Simulation summary

Crystal & Case & Method & Remark & Zr 3d5/2 binding energy (referenced to the vacuum level of the adsorbate-free surface, calibrated to one measured line) [eV] \\
\hline
bare (-111) surface of monoclinic HfO2 & Zr atom (in C9H17N2Zr; bonded to 2 N and 5 C, and to 2 O of the surface) of the adsorbed product of the step ZrCp(NMe2)3 → Zr(C5H5)(NMe2)2* + NMe2*, 0.76 nm⁻² coverage & HSE06 ΔSCF on r²SCAN+rVV10 geometries & its lab check passed, but had no case like this; its calibration, in a metal, may not carry over; the product may have lower forms; less sure for a transition metal in a compound & 186.65 \\